Simulation summary

Mg2Zn4S5Se [No. 156] by GGA-PBEsol → bulk elastic modulus 68 GPa
PdNi8 [I4/mmm] by EAM (force field) → bulk elastic modulus 174 GPa
LaIn2BiTe2S2 [No. 10] by GGA-PBEsol → bulk elastic modulus 34 GPa
Au3PSSe3 [No. 8] by GGA-PBEsol → bulk elastic modulus 39 GPa
Ti4Pd3PtGe4 [No. 215] by PET-OMat-S (machine-learned potential) → bulk elastic modulus 137 GPa
Sr2Sc2O5 [No. 12] by MACE-MPA-0 (machine-learned potential) → bulk elastic modulus 85 GPa
MgCdZnSe3 [No. 186] by PET-OMAD-S (machine-learned potential) → bulk elastic modulus 51 GPa
FrNa2AsSe4 [I-42m] by GGA-PBEsol → bulk elastic modulus 19 GPa
CaRu2Al3 [No. 123] by PET-OMAD-S (machine-learned potential) → bulk elastic modulus 107 GPa
Sr2HfZr2O8 [No. 12] by GGA-PBEsol → bulk elastic modulus 115 GPa
NiAl2 [Immm] by GGA-PBEsol → bulk elastic modulus 134 GPa
HgGaF4 [No. 2] by rVV10 → bulk elastic modulus 42 GPa